Calculations on a Hf substitutional on C (HfC) in 4H-CSi (4H polytype, hexagonal (h) C site, neutral, Hf relaxed off the site, like an interstitial beside a vacancy) with HSE06 (remark: from a small supercell, whose images affect the defect strongly) yield a distance from Hf to Si (the 3 nearest Si among the neighbors of Hf and of its starting site) of 2.31 Å, a stretching force constant between Hf and Si (the 3 nearest Si among the neighbors of Hf and of its starting site) of 18.9 eV/Å², a distance from Hf to C (the 3 nearest C among the neighbors of Hf and of its starting site) of 2.32 Å, a stretching force constant between Hf and C (the 3 nearest C among the neighbors of Hf and of its starting site) of 6.4 eV/Å², a distance from Hf to Si (the 4th nearest Si among the neighbors of Hf and of its starting site) of 2.79 Å and a stretching force constant between Hf and Si (the 4th nearest Si among the neighbors of Hf and of its starting site) of 3.8 eV/Å².